Calculated properties

1. GaN(0001), with three Cl for every four top Ga atoms, surface N atom (bonded to 4 Ga; 2.8 Å below the surface's top heavy atom; one of 12 alike): r2SCAN ΔSCF on r2SCAN+rVV10 geometries (remark: its lab check passed, but had no case like this; the slab has an unscreened polarization field; the slab's own field lowers the top's lines by roughly 0.2 eV against the substrate's) N 1s core-level shift with respect to the substrate line -0.05 eV, initial-state contribution to the N 1s core-level shift relative to the substrate peak -0.12 eV
2. a free-standing (001) film of 6 cation layers cut from polar orthorhombic (Pca21) ZrO2, polar axis c, with 2 HCl taken up on each face per 27 Å² cell, faces named by its polarization as cut: PBEsol on r2SCAN+rVV10 geometries (remark: not checked against measurements) parent bulk phase energy with the monoclinic (P21/c) bulk set to zero 52.3 meV per cation
3. surface reaction Ti(CH3CH(CH2)CH3)F3(ads) → TiF3(ads) + CH3CH(CH2)CH3(ads) on Al-terminated Al3Ti(110): optB88-vdW//rev-vdW-DF2 (remark: this method puts whole depositions too far uphill) ΔE_rxn (species adsorbed separately) 0.56 eV
4. the reaction Ru(acac)2(CO)2(g) + 2 CH3CH2OH(g) → Ru(s) + 2 CH3CHO(g) + 9/2 C2H4(g) + 3 CO2(g), acac: acetylacetonate: ωB97M-V with measured sublimation enthalpies (remark: this method missed its lab check) ΔHr at 298 K 2.87 eV